Computed values

DFT (r2SCAN) gives ordered Zn0.5Hg0.5O in C2/c, no. 15 a ΔHf of -0.93 eV/atom.
SCAN+rVV10 predicts that ordered Ca2SnTe3.5Se0.5 in Pm, no. 6 (remark: doubtful: it includes the strain energy of another functional's geometry) has a ΔHf of -1.03 eV/atom.
mBEEF predicts that InNa2AsIBr5 in P1, no. 1 (remark: doubtful: it includes the strain energy of another functional's geometry) has a ΔHf of -1.04 eV/atom.
WC predicts that B3AlP2As2 in R3m (remark: doubtful: it includes the strain energy of another functional's geometry) has a ΔHf of -0.09 eV/atom.
DFT-PBEsol predicts that Pt2YLa in Amm2, no. 38 has a ΔHf of -1.15 eV/atom.
DFT (LDA) predicts that NaN3 in R-3m has a ΔHf of -0.32 eV/atom. Measurements on it find a formation enthalpy of 0.05506 eV/atom (298 K).
PET-OMat-S (machine-learned potential) gives CoIrSrSi2 in I-4m2, no. 119 a ΔHf of -0.69 eV/atom.
OFR2 predicts that HfPb6O8 in Fm-3m, no. 225 has a ΔHf of -1.52 eV/atom.
r2SCAN+D3(BJ) predicts that TeAsBr in P63mc, no. 186 has a ΔHf of -0.34 eV/atom.
DFT-PBEsol gives Rh4YMg in F-43m, no. 216 a ΔHf of -0.51 eV/atom.
PET-OMat-S (machine-learned potential) predicts that Ru2Ta in P63/mmc, no. 194 has a ΔHf of -0.16 eV/atom.
PET-MAD-S 1.6 (machine-learned potential) predicts that AgTiHf2 in P4/mmm, no. 123 has a ΔHf of -0.01 eV/atom.
BEEF-vdW predicts that GeSn6C in P3m1, no. 156 has a ΔHf of 0.46 eV/atom.
PET-OMat-S (machine-learned potential) predicts that ordered Pd2Si0.25Ge0.75 in I4mm, no. 107 has a ΔHf of -0.52 eV/atom.
DFT (LDA) gives SnAuCd in F-43m, no. 216 a ΔHf of -0.23 eV/atom.
SG4 predicts that Mg5S4Se in I4/mmm has a ΔHf of -1.37 eV/atom.
hybrid DFT (HSE06) predicts that Mg3HfTi2Ir3Ga3 in Imm2 has a ΔHf of -0.68 eV/atom.
PBEsol+D3(BJ) predicts that CdZn4O5 in C2/m (remark: doubtful: it includes the strain energy of another functional's geometry) has a ΔHf of -1.32 eV/atom.
r2SCAN+rVV10 predicts that Ge4As7N in R3, no. 146 has a ΔHf of 0.23 eV/atom.
hybrid DFT (HSE06) gives ZrSi3C4 in R3m, no. 160 (remark: doubtful: it includes the strain energy of another functional's geometry) a ΔHf of -0.11 eV/atom.
MACE-MPA-0+D3(BJ) (machine-learned potential) predicts that TlMgLiO3 in Imm2, no. 44 has a ΔHf of -1.85 eV/atom.
BEEF-vdW predicts that V2ZrS2Se4 in C2/m, no. 12 (remark: doubtful: it includes the strain energy of another functional's geometry) has a ΔHf of -0.92 eV/atom.
DFT (r2SCAN) predicts that Al2BeTe4 in I-4, no. 82 has a ΔHf of -0.53 eV/atom.
rVV10 predicts that La2H2ClI3 in P3m1, no. 156 has a ΔHf of -1.70 eV/atom.